{"formula": "AlAsB5N5", "sg": "Cm", "xc": "PBE+D3(BJ)", "ΔEf [eV atom⁻¹]": -0.9}
{"formula": "CdHg2S5Zn2", "sg": "Imm2", "xc": "DFT-PBEsol", "computed band gap [eV]": 0.7}
{"formula": "O5SnW", "sg": "Pm", "case": "strained +5.4% in shear between [100] and [010]", "xc": "DFT-PBE", "min. W–1NN distance [angstrom]": 1.808, "distance from W to its farthest first-shell neighbor [angstrom]": 2.074}
{"formula": "As7Ga5In2", "sg": "R3m", "case": "(0001) in-plane biaxial strain of +2%", "xc": "DFT (LDA)", "strain energy [meV per atom]": 8.301, "average in-plane stress (σxx + σyy)/2 (tensile > 0) [GPa]": 2.695}
{"formula": "Hf2MgO5", "sg": "Cmcm", "case": "in the MgTi2O5 lattice", "xc": "DFT-r2SCAN", "computed band gap [eV]": 5.9}
{"formula": "CuMo9NiPt", "sg": "P4mm", "case": "biaxially strained by +2.4% in the (001) plane, cell otherwise fixed", "xc": "MACE-MPA-0 (machine-learned potential)", "strain energy [meV per atom]": 25.18, "average in-plane stress (σxx + σyy)/2 (tensile > 0) [GPa]": 10.55}
{"formula": "Hf2Ti3N5", "sg": "C2/m", "case": "-0.8% biaxial strain in the (001) plane", "xc": "SevenNet-0 (machine-learned potential)", "atomic volume [Å³/atom]": 10}
{"formula": "HfN4TaW2", "sg": "Cm", "xc": "PET-MAD-S 1.6 (machine-learned potential)", "incompressibility [GPa]": 293}
{"formula": "Cd4ClIP6", "sg": "C2", "case": "(010) in-plane biaxial strain of -0.8%", "xc": "DFT-r2SCAN", "distance from P to its farthest first-shell neighbor [angstrom]": 2.193, "ε⊥ (normal to the (010) plane) [%]": 0.712}
{"formula": "Rh2Sn", "sg": "Pnma", "case": "+2% uniaxial strain along [010]", "xc": "DFT-r2SCAN", "distance from Sn to its farthest first-shell neighbor [angstrom]": 2.961, "average strain perpendicular to the loading direction [%]": -0.769}
{"formula": "Rh2TiW", "sg": "P4/mmm", "xc": "MS2", "density of electronic states g(E) within roughly 0.2 eV on either side of the Fermi level [states/eV per atom]": 0.813, "average band velocity magnitude at EF [10⁵ m/s]": 4.362}
{"formula": "CrCu2GeO5", "sg": "P4/nmm", "xc": "PBE+U", "atomic volume [Å³/atom]": 11}
{"formula": "A15 PbV3", "sg": "Pm-3n", "xc": "DFT-PBEsol", "remark": "without LO-TO splitting", "ω_max(Γ) [cm^-1]": 241}
{"formula": "La5MnO16Os3", "sg": "P-1", "xc": "PBE+U", "magnetic moment per atom [Bohr magnetons per atom]": 0.1}
{"formula": "Ga2SeTe2", "sg": "R-3m", "xc": "DFT (LDA)", "atomic volume [Å³/atom]": 23}
{"formula": "ordered W0.5Mo0.5N", "sg": "P3m1", "case": "+0.75% uniaxial deformation along [0001]", "xc": "DFT-PBEsol", "cell length a [angstrom]": 2.895, "lattice constant c [angstrom]": 6.358, "crystal density [g/cm³]": 11.07, "avg. NN distance rNN [angstrom]": 1.988, "min. N–1NN distance [angstrom]": 1.977, "distance from N to its farthest first-shell neighbor [angstrom]": 2.059}